We ran PBEsol on HSE06 geometries on a vacancy of Ga next to interstitial H in wurtzite GaN (space group P63mc) (charge 0, spin 1, about Cs symmetry, nucleus: Ga with 4 N at 1.93 to 1.94 Å, 1.94 Å from the atom with the most spin, mean of 2 alike) and found that its ⁶⁹Ga quadrupolar coupling constant C_Q is 7.28 MHz and its integrated spin magnetization in the atom's Voronoi volume is 0.002 electrons.

We ran DD-PBE0 on HSE06 geometries on an interstitial carbon atom in beta-gallium oxide (space group C2/m) (charge +3, spin 1/2, about Cs symmetry, nucleus: Ga with 4 O at 1.79 to 1.97 Å, 2.4 Å from the atom with the most spin, mean of 2 alike) (remark: this charge is never the stable one) and found that its ⁶⁹Ga quadrupolar coupling constant C_Q is 43.2 MHz and its integrated spin magnetization in the atom's Voronoi volume is 0.011 electrons.

We ran r²SCAN on HSE06 geometries on a pair made of nitrogen substituting for oxygen and aluminum substituting for gallium in IGZO (InGaZnO4) (space group P2/m) (Ga and Zn ordered in rows, charge +2, spin 1/2, on the O site with 2 Ga and 2 Zn at a mean 1.99 Å, about Cs symmetry, nucleus: Ga with 5 O at 1.87 to 2.17 Å, 4.23 Å from the atom with the most spin, mean of 2 alike) and found that its ⁶⁹Ga quadrupolar coupling constant C_Q is -9.80 MHz and its integrated spin magnetization in the atom's Voronoi volume is 0.000 electrons.